wurtzite gallium mononitride, Ga-site Fe, charge 0, spin 5/2, about C3v symmetry, nucleus: Ga with 4 N at 1.94 to 1.95 Å, 3.18 Å from the atom with the most spin, mean of 3 alike by HSE06 hybrid DFT (remark: the isotropic part lacks core polarization) -> smallest-magnitude principal value of the ⁶⁹Ga hyperfine tensor 4.86 MHz, ⁶⁹Ga principal hyperfine coupling constant (second largest in magnitude) 5.60 MHz, largest-magnitude principal value of the ⁶⁹Ga hyperfine tensor 8.16 MHz
beta-gallium sesquioxide (C2/m), O self-interstitial, charge -1, spin 1/2, about Ci symmetry, nucleus: Ga with 6 O at 1.87 to 2.11 Å, 3.43 Å from the atom with the most spin, mean of 2 alike by HSE06 hybrid DFT (remark: this charge is never the stable one; the isotropic part lacks core polarization) -> smallest-magnitude principal value of the ⁶⁹Ga hyperfine tensor -16.5 MHz, ⁶⁹Ga principal hyperfine coupling constant (second largest in magnitude) -18.9 MHz, largest-magnitude principal value of the ⁶⁹Ga hyperfine tensor -19.3 MHz
InGaZnO4 (P2/m), Ga on Zn's site next to a vacancy of Zn, Ga and Zn ordered in rows, charge 0, spin 1/2, about Cs symmetry, nucleus: Ga with 5 O at 1.88 to 2.05 Å, part of the defect, 4.85 Å from the atom with the most spin by HSE06 hybrid DFT (remark: this charge is never the stable one; the isotropic part lacks core polarization) -> smallest-magnitude principal value of the ⁶⁹Ga hyperfine tensor -1.62 MHz, ⁶⁹Ga principal hyperfine coupling constant (second largest in magnitude) -2.13 MHz, largest-magnitude principal value of the ⁶⁹Ga hyperfine tensor -2.16 MHz